Computed values

When Sb1 Te2 V2 in P63/mmc, #194 (lattice fixed to that of Ni2SbTe2) is calculated with rev-vdW-DF2, the density of states within about 0.2 eV of the Fermi energy is 1.040 states/eV per atom, the spin polarization near the Fermi level is 74.44 % and the maximum atom-resolved spin moment is 0.626 Bohr magnetons. We ran MS2 on Si4C3Ge in Pmm2 (at 6 GPa) and found that its density of states within about 0.2 eV of the Fermi energy is 0.116 states/eV per atom. When Fe1 La2 O6 Ti1 in Fm-3m, #225 is calculated with DFT (PBEsol), the density of states within about 0.2 eV of the Fermi energy is 0.274 states/eV per atom, the spin polarization near the Fermi level is -99.85 % and the maximum atom-resolved spin moment is 3.608 Bohr magnetons. We ran DFT (r2SCAN) on Sc2ZnSn in P4/mmm (on the lattice of Sc2ZnPb) and found that its density of states within about 0.2 eV of the Fermi energy is 0.539 states/eV per atom and its average Fermi velocity is 3.467 10⁵ m/s. We ran rSCAN on Pt3NiSi4 in Pm and found that its density of states within about 0.2 eV of the Fermi energy is 0.258 states/eV per atom. We ran DFT (PBEsol) on N2 Ta1 V1 in Amm2, #38 and found that its density of states within about 0.2 eV of the Fermi energy is 0.110 states/eV per atom. When Li1 Ru1 Zn2 in Fm-3m, #225 is calculated with DFT (PBE), the density of states within about 0.2 eV of the Fermi energy is 0.465 states/eV per atom, the average Fermi velocity is 5.042 10⁵ m/s, the G_Hill is 38.26 GPa, the polycrystalline Young's modulus (Hill) is 102.7 GPa, the elastic stiffness constant C11 is 126.0 GPa and the elastic stiffness constant C12 is 99.20 GPa. We ran AM05 on Ba2 Mo1 Ni1 Se6 in Fm-3m, #225 and found that its density of states within about 0.2 eV of the Fermi energy is 0.874 states/eV per atom, its spin polarization near the Fermi level is 15.84 % and its maximum atom-resolved spin moment is 0.515 Bohr magnetons. When TaSeTe in P-6m2 is calculated with rev-vdW-DF2, the density of states within about 0.2 eV of the Fermi energy is 1.035 states/eV per atom. We ran DFT (PBEsol) on Si4 Ti1 W2 Zr1 in Pm, #6 and found that its density of states within about 0.2 eV of the Fermi energy is 0.649 states/eV per atom. When N1 Ti1 (-0.75% biaxial strain parallel to (001)) is calculated with DFT (PBEsol), the density of states within about 0.2 eV of the Fermi energy is 0.397 states/eV per atom, the average Fermi velocity is 7.394 10⁵ m/s, the strain energy per atom is 2.277 meV/atom and the average in-plane stress (tensile positive) is -5.372 GPa. We ran MS2 on NiAs-type TiAs and found that its density of states within about 0.2 eV of the Fermi energy is 0.746 states/eV per atom and its average Fermi velocity is 3.232 10⁵ m/s. We ran DFT (LDA) on C1 N2 Nb2 V1 in I4mm, #107 and found that its density of states within about 0.2 eV of the Fermi energy is 0.749 states/eV per atom and its maximum atom-resolved spin moment is 0.000 Bohr magnetons. We ran DFT (PBE) on HfZrN2 in C2/m (+2.4% shear strain between [100] and [010]) and found that its density of states within about 0.2 eV of the Fermi energy is 0.253 states/eV per atom, its strain energy per atom is 2.806 meV/atom and its shearing stress (τ) is 3.155 GPa. We ran DFT (r2SCAN) on C1 N1 Nb1 Ta1 in R3m, #160 and found that its density of states within about 0.2 eV of the Fermi energy is 0.268 states/eV per atom and its average Fermi velocity is 8.258 10⁵ m/s. We ran TPSS on Co2ZrSi6 in P-3m1 (+2% biaxial strain in the (11-20) plane) and found that its density of states within about 0.2 eV of the Fermi energy is 0.298 states/eV per atom. We ran DFT (PBEsol) on NbSiC2 in P3m1 and found that its density of states within about 0.2 eV of the Fermi energy is 0.237 states/eV per atom, its G_Hill is 71.72 GPa, its polycrystalline Young's modulus (Hill) is 192.7 GPa, its elastic stiffness constant C11 is 349.6 GPa, its elastic stiffness constant C12 is 109.1 GPa and its elastic stiffness constant C13 is 136.6 GPa. We ran DFT (PBE) on L21 TbAu2In and found that its density of states within about 0.2 eV of the Fermi energy is 1.645 states/eV per atom, its average Fermi velocity is 2.435 10⁵ m/s, its spin polarization near the Fermi level is -70.72 % and its maximum atom-resolved spin moment is 5.695 Bohr magnetons. When SrFeRu2O6 in Fm-3m is calculated with PBEsol+U (remark: doubtful), the density of states within about 0.2 eV of the Fermi energy is 1.716 states/eV per atom. We ran DFT (PBEsol) on Ca2In3As3 in P4mm (+0.5% uniaxial strain along [110]) and found that its density of states within about 0.2 eV of the Fermi energy is 0.283 states/eV per atom, its strain energy per atom is 0.102 meV/atom and its uniaxial tensile stress (negative in compression) is 0.297 GPa. We ran rSCAN on Ge4As2BrI in Cm (remark: doubtful) and found that its density of states within about 0.2 eV of the Fermi energy is 0.030 states/eV per atom. When MoReS4 in P-6m2 is calculated with LDA (VWN), the density of states within about 0.2 eV of the Fermi energy is 0.612 states/eV per atom and the maximum atom-resolved spin moment is 0.000 Bohr magnetons. When S1 Se3 Sn1 V1 in P3m1, #156 is calculated with r2SCAN+rVV10, the density of states within about 0.2 eV of the Fermi energy is 0.359 states/eV per atom, the spin polarization near the Fermi level is 75.93 % and the maximum atom-resolved spin moment is 1.440 Bohr magnetons. When Hg1 Pb1 S1 Te1 in P4/mmm, #123 (1.5 GPa) is calculated with DFT (PBEsol), the density of states within about 0.2 eV of the Fermi energy is 0.341 states/eV per atom.